DFT results

* hafnon (HfSiO4), lanthanum at the hafnium position: DD-RSH-CAM (remark: may be too shallow; a charge may not be stable; this method missed its lab check on levels) zero-phonon line (ZPL) for electron capture at q = 0 7.46 eV, relaxation energy E_rel (electron capture, initial charge 0) 1.41 eV, average vibrational quantum for electron capture by a centre of charge 0 83 meV, Huang–Rhys factor (lower bound) for electron capture in the 0 charge state 16.9, classical barrier for nonradiative electron capture in the 0 charge state 6.47 eV, E_em (radiative e⁻ capture, initial charge 0) 6.04 eV
* alpha-AlF3, cobalt interstitial defect: HSE06 (remark: a lower state may be missing; this method missed its lab check on levels) zero-phonon transition energy for hole capture by the q = +1 defect 5.46 eV, reorganisation energy λ for hole capture by a centre of charge +1 1.52 eV, ⟨ħω⟩ (h⁺ capture, initial q = +1) 68 meV, HR factor S, lower limit (h⁺ capture, charge state +1) 22.5, classical nonradiative hole-trapping barrier (defect charge +1 before capture) 2.54 eV, emission peak energy for radiative hole capture in charge state +1 3.93 eV
* t-ZrO2, vanadium at the zirconium position: r2SCAN with HSE06 band edges (remark: a charge may not be stable; this method missed its lab check on levels) zero-phonon transition energy for hole capture by the q = 0 defect 3.00 eV, reorganisation energy λ for hole capture by a centre of charge 0 1.08 eV, ⟨ħω⟩ (h⁺ capture, initial q = 0) 68 meV, HR factor S, lower limit (h⁺ capture, charge state 0) 15.9, classical nonradiative hole-trapping barrier (defect charge 0 before capture) 0.86 eV, emission bandwidth at 300 K for hole capture by a center of charge 0 0.69 eV
* 2H-WSe2, cerium at the tungsten position: HSE06 (remark: not checked against measurements) zero-phonon line (ZPL) for electron capture at q = -1 0.78 eV, relaxation energy E_rel (electron capture, initial charge -1) 0.06 eV, E_em (radiative e⁻ capture, initial charge -1) 0.71 eV, full width at half maximum of the emission band at 300 K for electron capture at charge -1 0.13 eV
* zinc-blende ZnTe, molybdenum interstitial defect: HSE06 (remark: a lower state may be missing; this method missed its lab check on levels) zero-phonon transition energy for hole capture by the q = 0 defect 1.39 eV, reorganisation energy λ for hole capture by a centre of charge 0 0.22 eV, ⟨ħω⟩ (h⁺ capture, initial q = 0) 20 meV, HR factor S, lower limit (h⁺ capture, charge state 0) 11.1, classical nonradiative hole-trapping barrier (defect charge 0 before capture) 1.56 eV, emission peak energy for radiative hole capture in charge state 0 1.17 eV
* 2H-WS2, lead at the tungsten position: DD-RSH-CAM zero-phonon transition energy for hole capture by the q = -2 defect 1.07 eV, reorganisation energy λ for hole capture by a centre of charge -2 0.04 eV, emission peak energy for radiative hole capture in charge state -2 1.03 eV, emission bandwidth at 300 K for hole capture by a center of charge -2 0.11 eV
* CuAu-ordered Ga0.5Al0.5As, lead at the gallium position, ordered phase of the alloy: DD-RSH-CAM (remark: this method missed its lab check on levels) zero-phonon transition energy for hole capture by the q = 0 defect 1.45 eV, reorganisation energy λ for hole capture by a centre of charge 0 0.19 eV, ⟨ħω⟩ (h⁺ capture, initial q = 0) 29 meV, HR factor S, lower limit (h⁺ capture, charge state 0) 6.6, classical nonradiative hole-trapping barrier (defect charge 0 before capture) 2.09 eV, emission peak energy for radiative hole capture in charge state 0 1.26 eV
* 2H-MoSe2 [P6_3/mmc, no. 194], chlorine at the selenium position: HSE06 (remark: not converged with the cell's size; this method missed its lab check on levels) zero-phonon transition energy for hole capture by the q = 0 defect 0.92 eV, reorganisation energy λ for hole capture by a centre of charge 0 0.15 eV, ⟨ħω⟩ (h⁺ capture, initial q = 0) 28 meV, HR factor S, lower limit (h⁺ capture, charge state 0) 5.5, classical nonradiative hole-trapping barrier (defect charge 0 before capture) 0.97 eV, emission peak energy for radiative hole capture in charge state 0 0.77 eV
* beta-Si3N4 [P6_3/m, no. 176], tantalum interstitial defect: HSE06 (remark: a lower state may be missing; this method missed its lab check on levels) zero-phonon transition energy for hole capture by the q = +1 defect 3.13 eV, reorganisation energy λ for hole capture by a centre of charge +1 0.62 eV, ⟨ħω⟩ (h⁺ capture, initial q = +1) 87 meV, HR factor S, lower limit (h⁺ capture, charge state +1) 7.1, classical nonradiative hole-trapping barrier (defect charge +1 before capture) 2.52 eV, emission peak energy for radiative hole capture in charge state +1 2.50 eV
* Si2ON2 [Cmc2_1, no. 36], sulfur at the oxygen position: DD-RSH-CAM zero-phonon line (ZPL) for electron capture at q = +1 6.93 eV, relaxation energy E_rel (electron capture, initial charge +1) 1.15 eV, average vibrational quantum for electron capture by a centre of charge +1 70 meV, Huang–Rhys factor (lower bound) for electron capture in the +1 charge state 16.4, classical barrier for nonradiative electron capture in the +1 charge state 7.25 eV, E_em (radiative e⁻ capture, initial charge +1) 5.78 eV
* As2Se3 [C2/m], Ge on As's site, on the 4i site with 6 Se neighbours at a mean 2.68 Å: r2SCAN+rVV10 with HSE06 band edges (remark: a charge may not be stable; this method missed its lab check on levels) zero-phonon line (ZPL) for electron capture at q = 0 0.56 eV, relaxation energy E_rel (electron capture, initial charge 0) 0.20 eV, average vibrational quantum for electron capture by a centre of charge 0 20 meV, Huang–Rhys factor (lower bound) for electron capture in the 0 charge state 9.8, classical barrier for nonradiative electron capture in the 0 charge state 0.17 eV, full width at half maximum of the emission band at 300 K for electron capture at charge 0 0.24 eV
* GeSi3 [P-4m2], Se on Ge's site, an ordered alloy: DD-RSH-CAM (remark: a less sure level; a charge may not be stable; this method missed its lab check on levels) zero-phonon line (ZPL) for electron capture at q = +2 0.54 eV, relaxation energy E_rel (electron capture, initial charge +2) 0.04 eV, E_em (radiative e⁻ capture, initial charge +2) 0.50 eV, full width at half maximum of the emission band at 300 K for electron capture at charge +2 0.11 eV